Computed values

bare AlN (101̄0) substrate, C atom (in C2H6N; bonded to 3 H and N; one of 2 alike) of the adsorbed product of the step SiMe3(NMe2) → SiMe3* + NMe2*, coverage 1.08 × 10¹⁴ cm⁻² | r2SCAN ΔSCF on r2SCAN+rVV10 geometries (remark: its lab check passed, but had no case like this; the product may have lower forms) | C 1s binding energy (referenced to the vacuum level of the adsorbate-free surface, calibrated to one measured line): 289.98 eV